Simulation summary

## RaBaPbO4 (space group P4/mmm, no. 123)
DFT (r2SCAN) results
magnetic moment per atom: 0.0 μ_B/atom

## Li3CuMo2O8 (space group R-3m, no. 166)
DFT (r2SCAN) results
magnetic moment per atom: 0.0 μ_B/atom

## Li3GdBr6 (space group C2, no. 5)
r²SCAN+rVV10 results
remark: the magnetic order is undecided
magnetic moment per atom: 0.7 μ_B/atom

## MgPd2Sb (space group Fm-3m)
DFT (r2SCAN) results
magnetic moment per atom: 0.0 μ_B/atom

## Sc2TcO5 (space group C2/m)
hybrid DFT (HSE06) results
magnetic moment per atom: 0.0 μ_B/atom

## TaFeSi (space group P-62m, no. 189)
DFT (r2SCAN) results
magnetic moment per atom: 0.0 μ_B/atom

## TaMnB4 (space group P6/mmm, no. 191)
DFT (r2SCAN) results
magnetic moment per atom: 0.5 μ_B/atom

## TiVMn3 (space group P4/nmm, no. 129)
DFT-PBE results
magnetic moment per atom: 0.1 μ_B/atom